monoclinic HfO2 in P21/c, Nb on Hf's site next to interstitial N, charge +1, spin 1/2, about C1 symmetry, nucleus: O with 4 Hf at 2.13 to 2.29 Å, 2.79 Å from the atom with the most spin / HSE (remark: this charge is never the stable one) / principal ¹⁷O hyperfine value (smallest in size): -3.40 MHz / principal ¹⁷O hyperfine value (middle in size): -3.45 MHz / principal ¹⁷O hyperfine value (largest in size): -9.94 MHz / core-polarization part of the isotropic ¹⁷O hyperfine coupling: 1.51 MHz
the reaction Hf(NH2)CpCl3* → Hf(HCl)Cp(NH)Cl2* on Hf/N-terminated HfN(100) / harmonic transition-state theory on RPBE//rev-vdW-DF2 (remark: the path's real top is probably higher; probably too high; only an estimate, as no saddle converged) / log10 of the forward rate constant in s⁻¹ (200 °C): -11.5 / log10 of the forward rate constant in s⁻¹ (300 °C): -6.9 / log10 of the forward rate constant in s⁻¹ (400 °C): -3.7
Ni3Al (trinickel aluminide) in Pm-3m, point defect S_i, lowest-energy site, S coordinated by 6 Ni, S from H2S with H2 released / r2SCAN+rVV10 on rescaled r2SCAN geometries (remark: not checked against measurements; run without spin, though r2SCAN would give the crystal moments) / solution energy (without zero-point energy): 1.35 eV / solution energy (with zero-point energy from r2SCAN): 1.30 eV
HfSiO4 (hafnium silicate) in I41/amd, point defect La_Hf, charge 0, spin 1/2, about C1 symmetry, nucleus: Si with 4 O at 1.59 to 1.65 Å, 1.65 Å from the atom with the most spin / DD-PBE0 on HSE06 geometries (remark: the defect's images may have set the spin's place) / net spin on the atom (in its Voronoi cell): -0.008 electrons